Simulation summary

| crystal | space group | case | functional | remark | surface energy [J/m²] |
|---|---|---|---|---|---|
| GaAl2PAs2 | #156 | (11-20)-oriented surface, 7.9-Å-thick slab | SCAN | doubtful: it includes the strain energy of another functional's geometry | 0.9 |
| barium hexafluorostannate | #148 | (11-20)-oriented surface, 7.6-Å-thick slab | r2SCAN meta-GGA | doubtful: it includes the strain energy of another functional's geometry | 0.3 |
| YNi2Ge2 | #139 | (100)-oriented surface, 6.1-Å-thick slab | GGA-PBE | - | 1.5 |
| Li2HOI | Pnma | (001) surface, 6.6 Å film | r2SCAN meta-GGA | doubtful: it includes the strain energy of another functional's geometry | 0.2 |
| B2 CoGa | - | (110)-oriented surface, 12.2-Å-thick slab | MS2 | doubtful: it includes the strain energy of another functional's geometry | 1.8 |
| BAlSb2 | #160 | (11-20)-oriented surface, 4.0-Å-thick slab | GGA-PBE | - | 0.4 |
| InAlAsSb | #156 | (11-20)-oriented surface, 8.6-Å-thick slab | DFT-LDA | doubtful: it includes the strain energy of another functional's geometry | 0.6 |
| ZrTiN | Cmmm | (010) surface, 15.4 Å film | PET-OMAD-S (machine-learned potential) | - | 2.3 |
| Sc2AlN3 | #139 | (001)-oriented surface, 6.5-Å-thick slab | PET-OMAD-S (machine-learned potential) | - | 1.1 |
| MgZnO2 | #123 | (110)-oriented surface, 10.6-Å-thick slab | PET-OMAD-S (machine-learned potential) | - | 0.8 |
| Mg2Zn3S5 | R3m | (11-20) surface, 3.9 Å film | r2SCAN meta-GGA | doubtful: it includes the strain energy of another functional's geometry | 0.5 |
| rutile stannic oxide | - | (100)-oriented surface, 4.8-Å-thick slab | GGA-PBEsol | - | 1.3 |
| B33 ZrNi | - | (110)-oriented surface, 9.3-Å-thick slab | SevenNet-0 (machine-learned potential) | - | 2.0 |
| InGaAl2Sb4 | Cm | (010) surface, 11.0 Å film | r2SCAN meta-GGA | doubtful: it includes the strain energy of another functional's geometry | 0.6 |
| IrPtO4 | Cmmm | (010) surface, 12.9 Å film | MACE-MPA-0 (machine-learned potential) | - | 1.2 |
| rock-salt cesium chloride | - | (110)-oriented surface, 17.5-Å-thick slab | PET-OMat-S+D3(BJ) (machine-learned potential) | - | 0.3 |
| W4Ag | #69 | (010)-oriented surface, 6.7-Å-thick slab | EAM (force field) | - | 2.1 |
| SrInAl2Sb | #156 | (11-20)-oriented surface, 4.5-Å-thick slab | PET-OMAD-S (machine-learned potential) | - | 0.5 |
| V3B2 | #127 | (100)-oriented surface, 5.7-Å-thick slab | r2SCAN meta-GGA | doubtful: it includes the strain energy of another functional's geometry | 4.1 |
| Y2ScAlN4 | R3m | (11-20) surface, 6.5 Å film | DFT-LDA | doubtful: it includes the strain energy of another functional's geometry | 2.3 |
| MoFeP | #62 | (010)-oriented surface, 3.6-Å-thick slab | GGA-PBE | doubtful: it includes the strain energy of another functional's geometry | 2.6 |
| KHg2 | #74 | (110)-oriented surface, 4.3-Å-thick slab | DFT-LDA | doubtful: it includes the strain energy of another functional's geometry | 0.4 |
| BaCaGa4P4 | #164 | (11-20)-oriented surface, 5.9-Å-thick slab | r2SCAN meta-GGA | doubtful: it includes the strain energy of another functional's geometry | 0.9 |
| TaWSi4 | #65 | (010)-oriented surface, 8.0-Å-thick slab | MACE-MPA-0 (machine-learned potential) | - | 2.0 |